Computed values

1. ZnMg3O4 [P-6m2], +3% uniaxial strain along [11-20]: vdW-DF-cx strain energy 2.056 meV atom⁻¹, uniaxial stress (+ tensile, − compressive) 1.884 GPa
2. Bi2LaO4Br [P4/mmm], +1.6% uniaxial strain along [100], other dimensions held: r2SCAN meta-GGA strain energy 2.285 meV atom⁻¹, uniaxial stress (+ tensile, − compressive) 2.442 GPa
3. Al4CdAs4S [R3m], +0.5% biaxial strain in the (10-10) plane: SevenNet-l3i5 (machine-learned potential) strain energy 0.411 meV atom⁻¹, average in-plane stress (tensile positive) 0.545 GPa
4. B3PAsSb [Cm], -1.6% uniaxial strain along [100]: r2SCAN meta-GGA strain energy 3.880 meV atom⁻¹, uniaxial stress (+ tensile, − compressive) -5.399 GPa
5. chalcopyrite AlCuS2, +1.5% biaxial strain in the (110) plane: r2SCAN meta-GGA strain energy 4.137 meV atom⁻¹, average in-plane stress (tensile positive) 2.386 GPa
6. KB3S5 [P1], +2.4% uniaxial strain along [010]: DFT (PBEsol) strain energy 4.386 meV atom⁻¹, uniaxial stress (+ tensile, − compressive) 2.881 GPa
7. WC-type ZrTe, -1.5% uniaxial strain along [11-20]: HSE06 hybrid DFT strain energy 1.705 meV atom⁻¹, uniaxial stress (+ tensile, − compressive) -1.645 GPa
8. RuAl2 [Fddd], +0.5% biaxial strain in the (100) plane: MACE-MPA-0 (machine-learned potential) strain energy 0.803 meV atom⁻¹, average in-plane stress (tensile positive) 1.843 GPa